First-principles data

r²SCAN + SOC gives orthorhombic Bi1 Fe1 O4 (Cmmm, no. 65) a magnetic anisotropy constant of 0.44 MJ/m³ and a magnetic anisotropy energy of 0.20 meV per magnetic atom.

DFT-r2SCAN predicts that orthorhombic Sc2 Se1 Zn1 (Cmcm, no. 63) has an interband ε2 (0.5 eV) of 53, an interband ε2 (0.75 eV) of 48, an interband ε2 (1 eV) of 28, an interband ε2 (1.25 eV) of 19, an interband ε2 (1.5 eV) of 15 and an interband ε2 (2 eV) of 8.2.

DFT-HSE06 predicts that monoclinic Ge3 O8 Zn2 (C2/m, no. 12) has a calculated band gap of 4.19 eV.

r²SCAN+U predicts that triclinic Cr7 O24 P6 (P-1, no. 2) has a net magnetic moment of 0.00 μB per atom.

r²SCAN+rVV10 predicts that monoclinic Bi3 Sb2 Te1 Y6 (C2/m, no. 12) has a plasma frequency of 2.94 eV, a rms Fermi velocity of 7.07 ×10⁵ m/s, a resistivity times mean free path of 41.4 ×10⁻¹⁶ Ω m², a lowest plasma frequency of 2.60 eV, a highest plasma frequency of 3.13 eV and a resistivity times mean free path along best axis of 37.1 ×10⁻¹⁶ Ω m².

r²SCAN + SOC gives monoclinic Bi1 O6 Sc1 Sr2 (P21/c, no. 14) a valence spin splitting of 0.00 meV, a valence spin splitting coefficient α of 0.00 eV Å, a conduction spin splitting of 0.00 meV and a conduction spin splitting coefficient α of 0.00 eV Å.

DFT-r2SCAN predicts that monoclinic P2 Sc6 Si1 Te3 (C2/m, no. 12) has a mean interband ε2 from 800 to 2500 nm of 5.2.

DFT-r2SCAN gives rhombohedral Cr1 Ge1 Mn2 S6 (R3, no. 146) a bulk modulus of 83 GPa.